{"formula": "CH2C adsorbed on CsCl-type RuSi(110) with Ru/Si termination", "xc": "rev-vdW-DF2", "remark": "this method missed its lab check", "formation energy relative to CH4(g) and H2(g) [eV]": 2.17}
{"formula": "SiHI/CoSi(100) with mixed Co/Si termination", "xc": "rev-vdW-DF2", "remark": "this method missed its lab check; a bond is so stretched that an adsorbate may be little more than its pieces", "formation energy referenced to gas-phase SiH4, HI and H2 [eV]": -2.26}
{"formula": "atomic N adsorbed on Si-terminated tetragonal MoSi2(112)", "xc": "optB88-vdW//rev-vdW-DF2", "remark": "the same calculation in rev-vdW-DF2 missed its lab check; the surface itself rearranges", "formation energy relative to NH3(g) and H2(g) [eV]": -0.22}
{"formula": "amorphous InGaZnO4 with one O atom replaced by F", "case": "at an O site originally bonded to Zn at 1.97 Å, Ga at 2.01 Å, In at 2.11 Å, In at 2.54 Å, Fermi level at the conduction band minimum, against ½F2 and ½O2", "xc": "HISS", "remark": "a learned potential made the glass; not checked against measurements; one site in one model", "formation energy in charge state +1 [eV]": -0.78}
{"formula": "BF on B/Mo(110) at an B precoverage of 23.2 atoms/nm²", "case": "1.12 nm² cell", "xc": "r2SCAN+rVV10//rev-vdW-DF2", "remark": "the same calculation in rev-vdW-DF2 missed its lab check on clean surfaces", "formation energy referenced to gas-phase BH3, HF and H2 [eV]": -3.10, "ΔΔE_ads vs. clean surface (positive = weaker binding) [eV]": -0.36}
{"formula": "ring-C6 adsorbed on Al-terminated RuAl(100)", "case": "ring-C6: a ring of bare carbon atoms", "xc": "r2SCAN+rVV10//rev-vdW-DF2", "remark": "the same calculation in rev-vdW-DF2 missed its lab check", "formation energy relative to CH4(g) and H2(g) [eV]": 14.47}
{"formula": "CH on Ir(111) in the presence of 7.8 nm⁻² of preadsorbed CH", "case": "1.03 nm² cell", "xc": "RPBE//rev-vdW-DF2", "remark": "the same calculation in rev-vdW-DF2 missed its lab check on clean surfaces", "formation energy relative to CH4(g) and H2(g) [eV]": 1.52, "ΔΔE_ads vs. clean surface (positive = weaker binding) [eV]": 0.70}
{"formula": "CH2CCH/IrAl(110) with mixed Al/Ir termination", "xc": "RPBE//rev-vdW-DF2", "remark": "the same calculation in rev-vdW-DF2 missed its lab check", "formation energy relative to CH4(g) and H2(g) [eV]": 3.83}
{"formula": "CH3C(CH2)C(CH3)CH3_ads on ruthenium (10-11)", "xc": "optB88-vdW//rev-vdW-DF2", "remark": "the same calculation in rev-vdW-DF2 missed its lab check", "formation energy relative to CH4(g) and H2(g) [eV]": 3.14}
{"formula": "TiCpCl2 adsorbed on N/Ti-terminated TiN(100)", "xc": "r2SCAN+rVV10//rev-vdW-DF2", "remark": "the same calculation in rev-vdW-DF2 missed its lab check", "formation energy relative to Ti(s), CH4(g), HCl(g) and H2(g) [eV]": 0.15}
{"formula": "CH adsorbed on Rh(211) precovered with 16.9 O per nm²", "case": "1.07 nm² cell", "xc": "RPBE//rev-vdW-DF2", "remark": "the same calculation in rev-vdW-DF2 missed its lab check on clean surfaces; the surface itself rearranges; an adsorbed state may be short-lived; the layer has a lower arrangement that the search missed; may include a further rebuilding of the surface; the layer is metastable", "formation energy relative to CH4(g) and H2(g) [eV]": 2.47, "ΔΔE_ads vs. clean surface (positive = weaker binding) [eV]": 1.45}
{"formula": "CH3CHC(ads) on Mo3Si(110) with Si termination", "xc": "RPBE//rev-vdW-DF2", "remark": "the same calculation in rev-vdW-DF2 missed its lab check", "formation energy relative to CH4(g) and H2(g) [eV]": 3.55}